DFT results

V3C (space group Cmcm) by DFT-PBEsol -> ΔE_f -0.38 eV atom⁻¹
Pb3ZnS4 (space group P-43m) by WC (remark: doubtful: it includes the strain energy of another functional's geometry) -> ΔE_f -0.35 eV atom⁻¹
GaAlS3 (space group Cmc21) by PBEsol+D3(BJ) (remark: doubtful: it includes the strain energy of another functional's geometry) -> ΔE_f -1.00 eV atom⁻¹
Ba₂CaO₆Se (space group Fm-3m, #225) by DFT-HSE06 -> ΔE_f -2.24 eV atom⁻¹
Hf₂Pb (space group I4/mcm, #140) by PET-OMAD-S (machine-learned potential) -> ΔE_f -0.02 eV atom⁻¹
AuCuSc₃ (space group P2/m, #10) by vdW-DF3-opt2 -> ΔE_f -0.35 eV atom⁻¹
AlGeMn₂ (space group P4/mmm, #123) by RPA@PBEsol (remark: doubtful: it includes the strain energy of another functional's geometry) -> ΔE_f -0.09 eV atom⁻¹
AgAuRh₈ (space group P2/m, #10) by DFT-PBEsol -> ΔE_f 0.08 eV atom⁻¹
S₂SeTeZr₂ (space group Pmc2₁, #26) by SCAN+rVV10 (remark: doubtful: it includes the strain energy of another functional's geometry) -> ΔE_f -1.53 eV atom⁻¹
Co₂GeNi₂Si (space group P4mm, #99) by DFT-HSE06 (remark: doubtful) -> ΔE_f -0.22 eV atom⁻¹
Mg₄NiPd₂RhSb₄ (space group I222, #23) by DFT-PBEsol -> ΔE_f -0.50 eV atom⁻¹
Rh3AgCu2Al2 (space group Pmmm) by DFT (LDA) -> ΔE_f -0.43 eV atom⁻¹